First-principles data

DFT (r2SCAN) predicts that Ce2N2Te (No. 139) has a C11 of 183 GPa, a C12 of 53.6 GPa, a C13 of 41.3 GPa, a C33 of 107 GPa, a C44 of 19.0 GPa and a C66 of 78.3 GPa.

DFT (r2SCAN) gives NbRu2P12 (No. 15) a N(E_F) of 0.22 per eV per atom.

DFT (r2SCAN) gives CaRh2PdB (No. 123) a C11 of 303 GPa, a C12 of 99.9 GPa, a C13 of 84.8 GPa, a C33 of 274 GPa, a C44 of 45.2 GPa and a C66 of 69.6 GPa.

r2SCAN+rVV10 gives K2PdBr5 (I4mm) a magnetic moment of 0.00 Bohr magnetons per atom.

DFT (r2SCAN) predicts that CaRh2GaGe (I4mm) has a width of the hyperbolic region of 0.00 eV and a mean imaginary part of the interband dielectric function from 800 to 2500 nm of 20.

r2SCAN+rVV10 predicts that InPS4 (No. 112) has a main component V_zz of the EFG tensor at In of -10.1 ×10²¹ V/m², an asymmetry parameter η of the In EFG tensor of 0.12, a magnitude of C_Q(In) of 188 MHz, a highest In NQR frequency of 31.3 MHz, a main component V_zz of the EFG tensor at P of -0.31 ×10²¹ V/m² and an asymmetry parameter η of the P EFG tensor of 0.54.

DFT (r2SCAN) gives SrAg3In (No. 74) an average Bader charge of Sr of 1.42 e, an average Bader charge of Ag of -0.49 e and an average Bader charge of In of 0.06 e.

r2SCAN+rVV10 gives C8H24AuIP2 (No. 63) a calculated minimum direct energy gap of 3.69 eV and a calculated fundamental gap including spin–orbit effects of 3.43 eV.